Simulation summary

DFT-r2SCAN run on Sr4Tl2N (I41/amd, no. 141) finished: density of states at the Fermi energy = 0.45 per eV per atom
DFT-r2SCAN run on Ta3Mn8In (P3m1, no. 156) finished: density of states at the Fermi energy = 0.67 per eV per atom
DFT-r2SCAN run on Nb2W5Mo5 (C2/m, no. 12) finished: density of states at the Fermi energy = 0.43 per eV per atom
DFT-r2SCAN run on BaSr19 (P4/mmm, no. 123) finished: density of states at the Fermi energy = 0.73 per eV per atom